DFT results

monoclinic dirubidium molybdate / DFT-r2SCAN / calculated density 3.88 g/cm3 / E_compound − E_competing phases -152 meV per atom / cohesion energy 4.92 eV/atom [experiment: density 3.877 g/cm³ (I, monoclinic, X-ray powder diffraction)]
orthorhombic yttrium(III) fluoride(101) slab (Pnma) / DFT-r2SCAN / ionisation energy 9.18 eV
ScHS (P-6m2) / DFT-r2SCAN / enthalpy of formation -1.57 eV/atom
rhombohedral Ti2V3C5 (R-3m) / DFT-r2SCAN / r2SCAN resistivity of a square wire of width 8 nm at 300 K 80.7 uOhm cm